{"formula": "alpha-quartz silica", "sg": "P3₂21", "case": "phosphorus at the silicon position paired with an oxygen interstitial (P_Si–Oᵢ), charge 0, spin 1/2, about C2 symmetry, nucleus: Si with 4 O at 1.61 to 1.62 Å, 3.2 Å from the atom with the most spin, mean of 2 alike", "xc": "hybrid DFT (HSE06)", "net spin on the atom (in its Voronoi cell) [electrons]": -0.001, "net s spin on the atom (in its PAW sphere) [electrons]": -0.001, "net p spin on the atom (in its PAW sphere) [electrons]": -0.001, "net d spin on the atom (in its PAW sphere) [electrons]": 0.001}
{"formula": "electron-induced loss of a singly charged oxygen cation from gas-phase ReOCl₃ leaving neutral ReCl₃ and 2 free electrons", "xc": "r2SCAN-D4//ωB97X-D3(BJ)", "remark": "not checked against measurements", "thermochemical threshold energy at 0 K [eV]": 20.31}
{"formula": "bare copper(111)", "case": "reaction Hf(OtBu)4 → Hf(OtBu)3* + OtBu* (Hf(OtBu)4 = tetrakis(tert-butoxo)hafnium) at a full inhibitor layer of 3-hexyne (bound by hexyne → C6H9* + ½ H2; 2.7 per nm²), 1.48 nm² supercell", "xc": "r2SCAN+rVV10", "remark": "an unconfirmed saddle", "reacting Hf-O distance at the transition state [Å]": 3.30, "reacting O-Cu distance at the transition state [Å]": 3.57}
{"formula": "bare (001) surface of C54-TiSi₂", "case": "surface Ti atom (bonded to 8 Si, and to P of the adsorbate; level with the adsorbate-free surface's top heavy atom) beside intact adsorbed PH3, at a coverage of 0.64/nm²", "xc": "r2SCAN on r2SCAN+rVV10 geometries", "remark": "the thin slab distorts; the surface is metastable, as it has a lower form; at best metastable, as a reacted form is lower", "Bader charge of Ti (ground state) [e]": 1.25, "Bader charge of Ti (with the core hole, counting its charge) [e]": 0.84}
{"formula": "hexagonal lanthanum oxide", "case": "lanthanum vacancy defect (Vac_La), net magnetization 1 μB (q = 0), 0 μB (q = -1), metastable geometry for q = 0", "xc": "DFT (r2SCAN)", "remark": "the same atoms are lower as another defect; such values missed their lab check", "effective phonon energy (charge 0, along the 0/-1 configuration coordinate) [meV]": 14, "relaxation energy (charge -1, from the geometry of charge 0) [eV]": 0.46, "Huang Rhys factor (charge -1, from the geometry of charge 0)": 11, "effective phonon energy (charge -1, along the 0/-1 configuration coordinate) [meV]": 25, "emission width at 0 K (electron capture at charge 0) [eV]": 0.38}
{"formula": "CN on Mo(110)", "xc": "rev-vdW-DF2", "shortest bond from adsorbate C to surface Mo [Å]": 2.06, "shortest bond from adsorbate N to surface Mo [Å]": 2.08, "C-N bond length within the adsorbate [Å]": 1.30}
{"formula": "W in place of one Pd atom 1.9 Å below the Pd(100) surface", "xc": "BEEF-vdW on rescaled rev-vdW-DF2 geometries", "remark": "the same calculation in rev-vdW-DF2 missed its lab check on pure metals", "substitution energy (W taken from solid W, Pd returned to solid Pd) [eV]": -1.32, "segregation energy (from the like site 3.9 Å deep, negative if this site is favored) [eV]": -0.10}
{"formula": "three-step thermal ALD of TiAl on aluminum-terminated γ-phase TiAl(110) with Ti(C₆H₆)₂, AlCl₃ and H₂ dosed in that order", "case": "doses: 10 Pa for 2 s then 100 Pa for 10 s then 100 Pa for 10 s, with 5 s purges", "xc": "a mean-field microkinetic model on r2SCAN+rVV10//rev-vdW-DF2 (worse than guessing on published processes)", "remark": "this model missed its lab check; the model has no sink for the precursor's carbon, so any that stays limits growth; saturation is unsure, as dense layers rebuild the surface; the slab's lower magnetic state isn't used; etching, with solid TiC favoured; that may be false, as this functional puts deposition too far uphill", "net Al growth per cycle (400 °C) [atoms/nm²]": -0.56, "net Ti growth per cycle (400 °C) [atoms/nm²]": -0.56}
{"formula": "wurtzite gallium nitride", "case": "scandium at the gallium position paired with a gallium vacancy defect (Sc_Ga–Vac_Ga), spin state with total moment 2 μB for defect charge -1 and 1 μB for defect charge -2", "xc": "DD-r2SCAN + one-dimensional multiphonon theory with HSE06 coupling", "remark": "from an extrapolated curve; such values missed their lab check badly, and real capture can be far faster", "direct multiphonon capture cross-section at 300 K (electron capture at charge -1) [cm²]": 1.4e-21}
{"formula": "an O vacancy in amorphous In-Ga oxide (In:Ga = 2:1)", "case": "180-atom sample no. 7", "xc": "HSE06 (relaxed in HSE06) + transition-state theory with r2SCAN prefactors", "remark": "a learned potential made the glass; not checked against measurements; corrected for the glass's own relaxation", "log10 of the defect's diffusivity in cm²/s (charge +2, at 100 °C)": -18.7, "log10 of the defect's diffusivity in cm²/s (charge +2, at 200 °C)": -15.1, "log10 of the defect's diffusivity in cm²/s (charge +2, at 300 °C)": -12.7, "log10 of the defect's diffusivity in cm²/s (charge +2, at 400 °C)": -11.0}
{"formula": "Ru₂₀Si₈₀ with an amorphous structure", "case": "generated by melt quenching", "xc": "r2SCAN on PBEsol geometries", "remark": "not fully relaxed; a learned potential made the glass", "density of states at the Fermi level [states/(eV atom)]": 0.24}
{"formula": "Al-site Mg at the [11̄0] symmetric tilt Σ3 (112) grain boundary in CsCl-type NiAl", "case": "most open Al substitutional site, solute coverage 1/0.80 nm⁻²", "xc": "DFT (r2SCAN)", "remark": "not checked against measurements", "segregation energy from a substitutional site in bulk NiAl (negative if bound) [eV]": -0.08}
{"formula": "amorphous In-Zn oxide (In:Zn = 5:1)", "case": "In atom (with a share of the trapped electrons; neighbours O at 2.19, 2.24, 2.27, 2.29 and 2.40 Å; nearest metal In at 2.99 Å; 2.01 Å from the defect) at an O vacancy (charge 0; the missing O was bonded to 4 In; nearest metals In at 1.8 Å, In at 2.0 Å, In at 2.8 Å, In at 2.8 Å and In at 3.7 Å)", "xc": "r2SCAN ΔSCF", "remark": "not checked against measurements; a learned potential made the glass; the structure isn't a minimum in HSE06; it may ionize in a larger cell; includes a lasting rearrangement of the glass", "core-level In 3d binding-energy shift (relative to its element's mean in the defect-free film) [eV]": -0.69}
{"formula": "an O vacancy in amorphous Ga-Zn oxide (Ga:Zn = 5:1)", "case": "174-atom sample no. 4", "xc": "r2SCAN + transition-state theory", "remark": "a learned potential made the glass; not checked against measurements", "log10 of the defect's diffusivity in cm²/s (charge +2, at 100 °C)": -21.2, "log10 of the defect's diffusivity in cm²/s (charge +2, at 200 °C)": -17.0, "log10 of the defect's diffusivity in cm²/s (charge +2, at 300 °C)": -14.2, "log10 of the defect's diffusivity in cm²/s (charge +2, at 400 °C)": -12.3}
{"formula": "silicon-doped Hf₀.₅Zr₀.₅O₂, monoclinic P21/c polymorph, 6.25% cation-site doping", "case": "unstressed, disorder represented by a single Hf₁₅Zr₁₅Si₂O₆₄ quasirandom cell", "xc": "r2SCAN+rVV10", "effective coordination number of O": 3.1, "mean bond length of O [Å]": 2.076}
{"formula": "Si₃Ge:Te (P-4m2, 12.5% of Ge sites, [Te] = 1.5×10²¹ cm⁻³)", "case": "neutral dopants arranged periodically in an ordered alloy, fixed undoped r2SCAN cell, without spin-orbit interaction", "xc": "LAK on r2SCAN geometries", "remark": "not checked against measurements", "dopant scattering potential for electrons (rms matrix element times cell volume, between states 1.14 Å⁻¹ apart and 0.20 eV from the band edge) [eV Å³]": 160}